First-principles data

monoclinic lithium orthotantalate (P2/c, No. 13) by r2SCAN shifted to the HSE06 gap => n$_{∞}$ 1.91, high-frequency dielectric constant 3.64, n at 589 nm 1.94, double refraction at long wavelengths 0.052, birefringence (λ = 589 nm) 0.055, Abbe number V$_{d}$ 43
C26H20B2Cl2N4O4 (P-1) by r2SCAN+rVV10 shifted to the HSE06 gap => n$_{∞}$ 1.95, high-frequency dielectric constant 3.82, n at 589 nm 2.17, double refraction at long wavelengths 0.719, birefringence (λ = 589 nm) 1.093, threshold energy for direct absorption of 1 per micrometer 1.92 eV
rhombohedral Ga$_{3}$TlCs$_{2}$F$_{12}$ (R-3m, No. 166) by r2SCAN shifted to the HSE06 gap => n$_{∞}$ 1.54, high-frequency dielectric constant 2.37, n at 589 nm 1.55, double refraction at long wavelengths 0.015, birefringence (λ = 589 nm) 0.016, Abbe number V$_{d}$ 58
triclinic C$_{10}$H$_{5}$BrF$_{6}$O$_{3}$S (P-1, No. 2) by r2SCAN+rVV10 shifted to the HSE06 gap => n$_{∞}$ 1.70, high-frequency dielectric constant 2.89, n at 589 nm 1.74, double refraction at long wavelengths 0.265, birefringence (λ = 589 nm) 0.320, Abbe number V$_{d}$ 20
monoclinic Na$_{3}$P$_{3}$O$_{6}$N$_{3}$H$_{3}$·H$_{2}$O (C2, No. 5) by r2SCAN shifted to the HSE06 gap => n$_{∞}$ 1.58, high-frequency dielectric constant 2.49, n at 589 nm 1.59, double refraction at long wavelengths 0.023, birefringence (λ = 589 nm) 0.023, Abbe number V$_{d}$ 72
cubic silver hexafluorophosphate (Fm-3m, No. 225) by r2SCAN shifted to the HSE06 gap => n$_{∞}$ 1.35, high-frequency dielectric constant 1.83, n at 589 nm 1.36, Abbe number V$_{d}$ 98, threshold energy for direct absorption of 1 per micrometer 6.35 eV, calculated offset of the absorption onset above the band gap 0.88 eV
BiRuO5 (P1) by r2SCAN+rVV10 shifted to the HSE06 gap => n$_{∞}$ 3.27, high-frequency dielectric constant 10.7, n at 589 nm 2.96, double refraction at long wavelengths 1.921, birefringence (λ = 589 nm) 0.957, threshold energy for direct absorption of 1 per micrometer 1.28 eV
monoclinic W$_{3}$TiRb$_{2}$O$_{12}$ (C2, No. 5) by r2SCAN shifted to the HSE06 gap => n$_{∞}$ 2.09, high-frequency dielectric constant 4.37, n at 589 nm 2.17, double refraction at long wavelengths 0.118, birefringence (λ = 589 nm) 0.138, Abbe number V$_{d}$ 20
MnFe3(PO4)4 (Pm) by r2SCAN+U shifted to the HSE06 gap => n$_{∞}$ 1.85, high-frequency dielectric constant 3.43, n at 589 nm 1.91, double refraction at long wavelengths 0.077, birefringence (λ = 589 nm) 0.094, Abbe number V$_{d}$ 16
monoclinic SnZnNa$_{2}$O$_{4}$ (P2/m, No. 10) by r2SCAN shifted to the HSE06 gap => n$_{∞}$ 1.82, high-frequency dielectric constant 3.30, n at 589 nm 1.85, double refraction at long wavelengths 0.076, birefringence (λ = 589 nm) 0.083, Abbe number V$_{d}$ 36
Sr4BiPO (I4mm) by r2SCAN shifted to the HSE06 gap + SOC => n$_{∞}$ 2.70, high-frequency dielectric constant 7.28, n at 589 nm 3.12, double refraction at long wavelengths 0.079, birefringence (λ = 589 nm) 0.010, threshold energy for direct absorption of 1 per micrometer 1.36 eV
monoclinic ScCmCl$_{6}$ (C2, No. 5) by r2SCAN+rVV10 shifted to the HSE06 gap => n$_{∞}$ 1.80, high-frequency dielectric constant 3.23, n at 589 nm 1.83, double refraction at long wavelengths 0.044, birefringence (λ = 589 nm) 0.049, Abbe number V$_{d}$ 33
triclinic C$_{12}$H$_{12}$N$_{4}$O$_{3}$ (P-1, No. 2) by r2SCAN+rVV10 shifted to the HSE06 gap => n$_{∞}$ 1.89, high-frequency dielectric constant 3.58, n at 589 nm 2.00, double refraction at long wavelengths 0.661, birefringence (λ = 589 nm) 0.842, Abbe number V$_{d}$ 8.8
Rb2BeCl4 (P21/m) by r2SCAN+rVV10 shifted to the HSE06 gap => n$_{∞}$ 1.62, high-frequency dielectric constant 2.63, n at 589 nm 1.64, double refraction at long wavelengths 0.005, birefringence (λ = 589 nm) 0.006, Abbe number V$_{d}$ 56
rhombohedral Ac$_{3}$LaRb$_{4}$S$_{8}$ (R-3m, No. 166) by r2SCAN+rVV10 shifted to the HSE06 gap => n$_{∞}$ 2.07, high-frequency dielectric constant 4.31, n at 589 nm 2.16, double refraction at long wavelengths 0.091, birefringence (λ = 589 nm) 0.111, Abbe number V$_{d}$ 17
Rb2ICl (R-3m) by r2SCAN shifted to the HSE06 gap + SOC => n$_{∞}$ 1.64, high-frequency dielectric constant 2.70, n at 589 nm 1.67, double refraction at long wavelengths 0.008, birefringence (λ = 589 nm) 0.009, Abbe number V$_{d}$ 32